1. K4OBrI (space group No. 107): DD-RSH-CAM calculated VBM–CBM gap 4.4 eV
2. GaIn4P2As3 (space group Imm2), +2% biaxial strain in the (001) plane: DFT-PBEsol mean atomic volume 26 Å³ per atom
3. Co3Zn (space group P4/mmm): SCAN+rVV10 mean atomic volume 11 Å³ per atom
4. CsYCdCl6 (space group No. 149): DFT-PBEsol (remark: doubtful) harmonic mean of the directional hole effective masses 5.512 m_e